Simulation summary

Co in fcc Ir (at the Σ3 (112)[1-10] STGB), substitutional solute on the Ir site, 5.52 atoms nm⁻² | PBEsol + Landauer transport (remark: the same calculation in r2SCAN missed its lab check on pure metals' clean boundaries; the functionals differ widely on the added resistance; what a magnetic solute adds depends strongly on the functional; may not be converged) | specific resistance added to the clean boundary's: 0.091 fΩ m² | specific resistance: 0.654 fΩ m² | mean electron reflection probability: 56.8 % | Landauer conductance per area: 0.8690 ×10¹⁵ S/m²
Zn at the (310)[001] Σ5 STGB of bcc W, substitutional solute on the W site, 1.26 atoms nm⁻² | r²SCAN + Landauer transport (remark: this method missed its lab check on pure metals' clean boundaries; may not be converged) | specific resistance added to the clean boundary's: 0.19 fΩ m² | specific resistance: 1.32 fΩ m² | mean electron reflection probability: 53.5 % | Landauer conductance per area: 0.4051 ×10¹⁵ S/m²
P at the Σ19 (331)[1-10] symmetric tilt grain boundary in fcc Cu, substituting for Cu, 0.9 solute atoms per nm² | PBEsol + Landauer transport (remark: the same calculation in r2SCAN missed its lab check on pure metals' clean boundaries; may not be converged) | specific resistance added to the clean boundary's: 0.039 fΩ m² | specific resistance: 0.291 fΩ m² | mean electron reflection probability: 25.2 % | Landauer conductance per area: 0.8652 ×10¹⁵ S/m²
W substituting for Cu at the (211) twin boundary in θ-CuAl2, 1.36 solute atoms per nm² | r²SCAN + Landauer transport (remark: this method missed its lab check on pure metals' clean boundaries; may include another fault beside the boundary; may not be converged) | specific resistance added to the clean boundary's: 0.14 fΩ m² | specific resistance: 1.05 fΩ m² | mean electron reflection probability: 50.1 % | Landauer conductance per area: 0.4753 ×10¹⁵ S/m²
Mg solutes at the symmetric Σ11 (332)[1-10] tilt boundary in fcc Al, substitutional solute on the Al site, 2.67 atoms nm⁻² | LAK + Landauer transport (remark: the same calculation in r2SCAN missed its lab check on pure metals' clean boundaries; may not be converged) | specific resistance added to the clean boundary's: 0.001 fΩ m² | specific resistance: 0.381 fΩ m² | mean electron reflection probability: 34.2 % | Landauer conductance per area: 0.8963 ×10¹⁵ S/m²
Sn on the Ni site at the (011) twin boundary in MnP-type NiSi, 3.01 at/nm² of solute | PBEsol + Landauer transport (remark: the same calculation in r2SCAN missed its lab check on pure metals' clean boundaries; the solute changed the boundary's structure; may not be converged) | specific resistance added to the clean boundary's: 0.39 fΩ m² | specific resistance: 2.17 fΩ m² | mean electron reflection probability: 55.3 % | Landauer conductance per area: 0.2548 ×10¹⁵ S/m²
molybdenum on the Al sublattice at the Σ3 (111)[1-10] symmetric tilt grain boundary in NiAl with the CsCl structure, 7.04 at/nm² of solute | r²SCAN + Landauer transport (remark: this method missed its lab check on pure metals' clean boundaries; may not be converged) | specific resistance added to the clean boundary's: 0.804 fΩ m² | specific resistance: 1.50 fΩ m² | mean electron reflection probability: 61.8 % | Landauer conductance per area: 0.4114 ×10¹⁵ S/m²
Zn at the Σ3 (112)[1-10] symmetric tilt grain boundary in fcc Rh, substituting for Rh, 1.41 solute atoms per nm² | LAK + Landauer transport (remark: the same calculation in r2SCAN missed its lab check on pure metals' clean boundaries; may not be converged) | specific resistance added to the clean boundary's: 0.056 fΩ m² | specific resistance: 0.403 fΩ m² | mean electron reflection probability: 48.5 % | Landauer conductance per area: 1.203 ×10¹⁵ S/m²
S at the Σ11 (113)[1-10] symmetric tilt grain boundary in bcc Mo, interstitial, 3.04 solute atoms per nm² | LAK + Landauer transport (remark: the same calculation in r2SCAN missed its lab check on pure metals' clean boundaries; the solute changed the boundary's structure; may not be converged) | specific resistance added to the clean boundary's: 0.37 fΩ m² | specific resistance: 1.28 fΩ m² | mean electron reflection probability: 60.1 % | Landauer conductance per area: 0.4694 ×10¹⁵ S/m²
Ti at the Al site of the Σ11 (113) symmetric tilt grain boundary about [1-10] in L1₂ Al3Sc, 1.81 at/nm² of solute | r²SCAN + Landauer transport (remark: this method missed its lab check on pure metals' clean boundaries; the functionals differ widely on the added resistance; what a magnetic solute adds depends strongly on the functional; the functionals differ on the solute's moment; may not be converged) | specific resistance added to the clean boundary's: -0.22 fΩ m² | specific resistance: 1.52 fΩ m² | mean electron reflection probability: 46.5 % | Landauer conductance per area: 0.3064 ×10¹⁵ S/m²
F at the (10-13)[1-210] symmetric tilt grain boundary in hcp Ru, substituting for Ru, 4.5 solute atoms per nm² | r²SCAN + Landauer transport (remark: this method missed its lab check on pure metals' clean boundaries; may not be converged) | specific resistance added to the clean boundary's: 0.34 fΩ m² | specific resistance: 0.658 fΩ m² | mean electron reflection probability: 53.7 % | Landauer conductance per area: 0.8159 ×10¹⁵ S/m²